First-principles data

| crystal | system | functional | remark | result |
|---|---|---|---|---|
| cation-codoped polar orthorhombic ZrO₂ containing Sc (6.25% of cation sites) and Nb (6.25% of cation sites) | cell and ions relaxed to zero stress, single Zr₂₈Sc₂Nb₂O₆₄ SQS cell, single-domain state, 1 along the long axis, 3 along P measured from the fluorite phase | DFT (LDA) | not checked against measurements | e33 -1.75 C m⁻²; e31 -1.36 C m⁻²; e32 -1.74 C m⁻²; e15 -0.22 C m⁻²; e24 0.79 C m⁻² |
| oxygen-doped wurtzite Al₀.₇₅Sc₀.₂₅N (6.25% of the anion sites) with 2.08% compensating cation vacancies | (0001) film, εxx = εyy = +3%, single SQS cell (Al₃₅Sc₁₂N₄₅O₃), single ferroelectric domain | DFT-PBEsol | not checked against measurements | e33 3.14 C m⁻²; e31 -0.57 C m⁻²; e15 -0.10 C m⁻²; effective thin-film piezoelectric coefficient e31,f -3.02 C m⁻² |
| Ga-doped wurtzite AlN with Ga on 83.3% of cation sites | zero stress, single Ga₄₀Al₈N₄₈ SQS, monodomain state | hybrid DFT (HSE06) | not checked against measurements | e33 0.87 C m⁻²; e31 -0.44 C m⁻²; e15 -0.31 C m⁻²; effective thin-film piezoelectric coefficient e31,f -0.66 C m⁻² |
| polar orthorhombic (Pca21) ZrO2 with Tm on 18.8% of the cation sites and compensating vacancies on 4.69% of the O sites | stress-free, one quasi-random Zr26Tm6O61 cell, single domain, axis 1 the long one and 3 along the polarization as counted from fluorite | hybrid DFT (HSE06) | not checked against measurements; the polar phase is strongly distorted; functionals disagree widely | e33 0.26 C m⁻² |
| lanthanum- and yttrium-doped Pca2_1 ZrO₂ with the two dopants on 6.25% and 6.25% of the cation sites respectively and 3.12% of the O sites vacant for charge compensation | cell and ions relaxed to zero stress, single Zr₂₈La₂Y₂O₆₂ SQS cell, single-domain state, 1 along the long axis, 3 along P measured from the fluorite phase | r2SCAN+rVV10 | not checked against measurements; the polar phase is strongly distorted; functionals disagree widely | e33 -0.18 C m⁻² |
| polar orthorhombic (Pca21) Hf₀.₅Zr₀.₅O₂ | Hf₁₆Zr₁₆O₆₄ SQS (one configuration), (001) film, in-plane strain -1% biaxial, single domain, long axis labelled 1, polarization axis labelled 3 with its sense taken from the fluorite parent | DFT (LDA) | not checked against measurements | e33 -1.34 C m⁻²; e31 -0.93 C m⁻²; e32 -1.54 C m⁻²; e15 -0.08 C m⁻²; e24 0.81 C m⁻² |
| La-doped wurtzite Al₀.₇₅Sc₀.₂₅N with La on 8.33% of cation sites | zero stress, single Al₃₂Sc₁₂La₄N₄₈ SQS, monodomain state | DFT (LDA) | not checked against measurements | e33 2.54 C m⁻²; e31 -0.70 C m⁻²; e15 -0.47 C m⁻²; effective thin-film piezoelectric coefficient e31,f -2.12 C m⁻² |
| wurtzite AlN with Zn on 16.7% of the cation sites and Ti on 16.7% of the cation sites | stress-free, one quasi-random Al32Zn8Ti8N48 cell, single domain | DFT-PBEsol | not checked against measurements | e33 1.70 C m⁻²; e31 -0.58 C m⁻²; e15 -0.26 C m⁻²; effective thin-film piezoelectric coefficient e31,f -1.33 C m⁻² |
| wurtzite AlN doped with Mg on 12.5% of cation sites and charge-compensated by vacancies on 4.17% of the N sites | zero stress, single Al₄₂Mg₆N₄₆ SQS, monodomain state | r2SCAN+rVV10 | not checked against measurements | e33 1.72 C m⁻²; e31 -0.60 C m⁻²; e15 -0.35 C m⁻²; effective thin-film piezoelectric coefficient e31,f -1.20 C m⁻² |
| Sc-doped wurtzite GaN with Sc on 25% of cation sites | (0001) film, εxx = εyy = -1%, single SQS cell (Ga₃₆Sc₁₂N₄₈), single ferroelectric domain | r2SCAN+rVV10 | not checked against measurements | e33 1.24 C m⁻²; e31 -0.59 C m⁻²; e15 -0.34 C m⁻²; effective thin-film piezoelectric coefficient e31,f -1.12 C m⁻² |
| Hf₀.₅Zr₀.₅O₂ in the polar orthorhombic Pca2_1 structure with Al replacing 6.25% of the cations and O vacancies on 1.56% (compensating) and 3.12% (uncompensated) of the O sites | cell and ions relaxed to zero stress, single Hf₁₅Zr₁₅Al₂O₆₁ SQS cell, single-domain state, 1 along the long axis, 3 along P measured from the fluorite phase | DFT (r2SCAN) | not checked against measurements | e33 -1.50 C m⁻²; e31 -2.17 C m⁻²; e32 -1.31 C m⁻²; e15 -0.41 C m⁻²; e24 0.91 C m⁻² |
| wurtzite Al0.67Sc0.33N with Zn on 2.08% of the cation sites and O on 2.08% of the anion sites | stress-free, one quasi-random Al31Sc16ZnN47O cell, single domain | DFT (r2SCAN) | not checked against measurements | e33 2.65 C m⁻²; e31 -0.73 C m⁻²; e15 -0.25 C m⁻²; effective thin-film piezoelectric coefficient e31,f -2.46 C m⁻² |
| Ti-doped polar orthorhombic Hf₀.₅Zr₀.₅O₂ (Pca2₁) with Ti on 6.25% of cation sites | Hf₁₅Zr₁₅Ti₂O₆₄ SQS (one configuration), (111) film, in-plane strain +2% biaxial, single domain, long axis labelled 1, polarization axis labelled 3 with its sense taken from the fluorite parent | DFT-PBEsol | not checked against measurements | e33 -1.78 C m⁻²; e31 -3.29 C m⁻²; e32 -2.21 C m⁻²; e15 -0.65 C m⁻²; e24 0.67 C m⁻² |
| Sr and Si co-doped wurtzite AlN (4.17% and 4.17% of cation sites, respectively) | zero stress, single Al₄₄Sr₂Si₂N₄₈ SQS, monodomain state | hybrid DFT (HSE06) | not checked against measurements | e33 1.51 C m⁻²; e31 -0.52 C m⁻²; e15 -0.37 C m⁻²; effective thin-film piezoelectric coefficient e31,f -0.98 C m⁻² |
| wurtzite AlN with Gd on 16.7% of the cation sites | stress-free, one quasi-random Al40Gd8N48 cell, single domain | DFT (LDA) | not checked against measurements | e33 1.77 C m⁻²; e31 -0.75 C m⁻²; e15 -0.44 C m⁻²; effective thin-film piezoelectric coefficient e31,f -1.49 C m⁻² |
| polar orthorhombic (Pca21) Hf0.5Zr0.5O2 with Al on 6.25% of the cation sites and compensating vacancies on 1.56% of the O sites | (001) film at +2% biaxial strain, one quasi-random Hf15Zr15Al2O63 cell, single domain, axis 1 the long one and 3 along the polarization as counted from fluorite | r2SCAN+rVV10 | not checked against measurements | e33 -1.81 C m⁻²; e31 -2.78 C m⁻²; e32 -1.77 C m⁻²; e15 -0.58 C m⁻²; e24 0.74 C m⁻² |